1. ferroelectric Pca2_1 HfO₂(111) film sandwiched between Co(0001) electrodes under short-circuit conditions, abrupt-interface single-domain slab with 6 cation planes, film lattice imposed in plane on hcp Co, zero of polarization at cubic fluorite: r2SCAN+rVV10 (remark: not checked against measurements) bulk value of the average out-of-plane cation–anion polar shift 0.17 Å
2. a shorted capacitor of wurtzite ZnO (0001) between N-ended TiN(111) electrodes, 8 cation planes thick, rock-salt TiN strained to fit the film, single domain: r2SCAN+rVV10 (remark: not checked against measurements) bulk value of the average out-of-plane cation–anion polar shift 0.63 Å